{"compound": "gaseous ReS", "system": "name: rhenium monosulfide", "method": "ωB97M-V//ωB97X-D3(BJ)", "remark": "not checked against measurements; includes a large, rough spin-orbit shift", "vertical detachment energy of the anion [eV]": 2.31}
{"compound": "gaseous SiF3Cl", "system": "name: chlorotrifluorosilane", "method": "PBE0-D3(BJ)//ωB97X-D3(BJ)", "remark": "not checked against measurements", "vertical detachment energy of the anion [eV]": 2.75}
{"compound": "gaseous SiF3(OSiMe3)", "system": "name: trifluoro(trimethylsiloxy)silane", "method": "r²SCAN-D4//ωB97X-D3(BJ)", "remark": "not checked against measurements; the ion is at best metastable", "vertical detachment energy of the anion [eV]": 2.20}
{"compound": "gaseous Fe(allyl)", "system": "name: (allyl)iron", "method": "r²SCAN-D4//ωB97X-D3(BJ)", "remark": "not checked against measurements", "vertical detachment energy of the anion [eV]": 1.10}
{"compound": "gaseous Co(C2Me2)(CO)(NO)", "system": "name: (2-butyne)(carbonyl)(nitrosyl)cobalt", "method": "r²SCAN-D4//ωB97X-D3(BJ)", "remark": "not checked against measurements; not a one-electron transition, so may not be a spectrum's first strong band", "vertical detachment energy of the anion [eV]": 1.47}
{"compound": "gaseous AlH3(thf)", "system": "name: trihydrido(tetrahydrofuran)aluminium", "method": "ωB97M-V//ωB97X-D3(BJ)", "remark": "not checked against measurements; the ion is at best metastable", "vertical detachment energy of the anion (weakly bound fragments) [eV]": 1.16}
{"compound": "gaseous GeH2(AsH3)", "system": "name: (arsine)dihydridogermanium", "method": "ωB97M-V//ωB97X-D3(BJ)", "remark": "not checked against measurements; spin-contaminated", "VDE (rearranged anion) [eV]": 1.98}
{"compound": "gaseous CrO", "system": "name: chromium monoxide", "method": "CCSD(T)//ωB97X-D3(BJ)", "remark": "not checked against measurements; a ground state's spin is unsure; spin-contaminated", "vertical detachment energy of the anion [eV]": 1.28}